Simulation summary

Task: estimate the ωB97X-D3(BJ) result for the bimolecular gas-phase exchange MoO2F2 + Al(C2H5)3 → MoO2(C2H5)F + Al(C2H5)2F.
Answer: distance between the Mo and F atoms of the reacting bond in the first reactant 1.84 Å, Mayer bond order of the first reactant's reacting molybdenum–fluorine bond 0.82, Hirshfeld charge q_Mo in reactant 1 1.10 e, length of the reacting Al–C bond in the second reactant 1.96 Å, Mayer bond order of the reacting Al-C bond in the second reactant 1.03 and Al Hirshfeld charge (reactant 2) 0.57 e

Task: estimate the ωB97X-D3(BJ) result for the transition state of the gas-phase ligand exchange MoF6 + Al(N(CH3)2)3 → Mo(N(CH3)2)F5 + Al(N(CH3)2)2F (singlet path, step 2 of 2).
Answer: Mo–F separation for the bond that undergoes scission in the reaction 2.92 Å, Mayer bond order of the Mo–F bond broken in the reaction 0.12, Al–N separation for the bond that undergoes scission in the reaction 2.15 Å, Mayer bond order of the Al–N bond broken in the reaction 0.35, Mo–N separation for the bond created by the reaction 2.05 Å and Mayer bond order of the Mo–N bond formed in the reaction 0.92

Q: What does ωB97X-D3(BJ) give for the activated complex in the gas-phase reaction between MoOF4 and SiH(NH2)3 yielding MoH(O)F3 and SiF(NH2)3 (singlet path; second reactant: a molecular model of a hydride on nitride; surface modeled: silicon nitride) (remark: another of the model's groups binds in the highest saddle, which may lie too low)?
A: The Mo-F distance (breaking bond) is 2.09 Å, the Mayer bond index of the breaking Mo···F bond is 0.41, the Si-H distance (breaking bond) is 1.56 Å, the Mayer bond index of the breaking Si···H bond is 0.60, the bond-forming Mo···H distance is 1.94 Å and the Mayer bond order of the forming Mo-H bond is 0.39.

Task: estimate the PBE0-D3(BJ) result for gaseous MoF2.
Answer: central-atom-to-ligand Mo-F distance 1.871 Å, intrinsic atomic orbital partial charge on the central molybdenum 1.07 e and Bader charge of the central Mo atom 1.36 e